DFT results

Tl4I3F (Immm) by r2SCAN+rVV10 => hole mass (along b) 0.40 m_e, hole mass (along a) 0.45 m_e, hole mass (along c) 0.62 m_e
ScCu4Au (F-43m) by DFT-r2SCAN => absorption of a small sphere in water (400 to 700 nm) 17 μm²/μm³, absorption of a small sphere in water (700 to 1350 nm) 7.8 μm²/μm³
rubidium ozonide (RbO₃) (P2₁, monoclinic) by r2SCAN shifted to the HSE06 gap => onset of direct absorption at 1 per μm 3.40 eV, calculated onset above band gap 0.17 eV, onset of direct absorption at 10 per μm 3.42 eV, direct absorption at 589 nm 0.00 per μm, efficiency of an ideal solar cell 0.5 μm thick by direct absorption 0.6 %
Hf4GeAs (P4/mcc) by DFT-r2SCAN => field gradient Vzz (Hf) 7.27 ×10²¹ V/m², field gradient's asymmetry (Hf) 0.92, quadrupole coupling size (Hf) 593 MHz, highest NQR line (Hf) 115 MHz, field gradient Vzz (Ge) 12.5 ×10²¹ V/m², field gradient's asymmetry (Ge) 0.00